Calculated properties

We ran r2SCAN on the (1 0 0) facet of Ca₂CdAsBi (space group Cmc2₁, no. 36) (8.9 Å film) and found that its specific surface energy is 0.74 J/m2. When the (0 1 0) facet of Ba₆O₅F (space group C2/m, no. 12) (11.6 Å film) is calculated with PBEsol, the specific surface energy is 0.87 J/m2.